amorphous phase of In-Ga-Zn-O with 3:2:1 cation stoichiometry, O atom (neighbours Ga at 1.83 Å (which has 3 O), Ga at 1.88 Å (4 O), Zn at 2.01 Å (4 O); 1.74 Å from the defect) at an O vacancy (charge 0; the missing O was bonded to 1 In, 1 Ga and 1 Zn; nearest metals Zn at 2.1 Å, In at 2.3 Å, Ga at 2.5 Å, Ga at 2.6 Å and Zn at 3.2 Å), broadening = 1 eV, energy calibrated to expt. ZnO peak; r2SCAN with half a core hole (remark: not checked against measurements; a learned potential made the glass); maximum cross-section σ_max of the 1st of 4 O K-edge absorption peaks: 1.08 Mb; σ_peak (O K-edge, 2nd of 4 peaks): 0.74 Mb; σ_abs at the 3rd of 4 O K-edge peaks: 0.61 Mb; peak absorption cross section σ_peak at the oxygen K edge (4th peak out of 4): 0.60 Mb
amorphous InGaZnO4 (cooled at 270 K/ps), O atom (of a hydroxyl; neighbours Ga at 1.93 Å (which has 4 O), In at 2.35 Å (6 O); H at 0.975 Å; 0.97 Å from the defect) at interstitial H (charge +1; as a hydroxyl; nearest metals Ga at 2.4 Å, In at 2.6 Å, In at 2.8 Å, Zn at 2.9 Å and Ga at 3.1 Å), 1 eV broadening, energy scale calibrated to ZnO's measured peak; LAK with a full core hole on r2SCAN geometries (remark: not checked against measurements; a learned potential made the glass); height of the only peak in the O K-edge absorption cross-section: 2.10 Mb
amorphous ternary oxide containing gallium and zinc in a mole ratio of 1 to 1, O atom (neighbours Ga at 1.83 Å (which has 4 O), Zn at 1.88 Å (3 O), Zn at 1.95 Å (4 O)), sample 3, generated by quenching, no defect introduced, smeared by 1 eV, energy axis anchored to the peak position measured for ZnO; LAK with a full core hole on r2SCAN geometries (remark: not checked against measurements; a learned potential made the glass); maximum cross-section σ_max of the 1st of 3 O K-edge absorption peaks: 0.92 Mb; σ_peak (O K-edge, 2nd of 3 peaks): 0.94 Mb; σ_abs at the 3rd of 3 O K-edge peaks: 0.44 Mb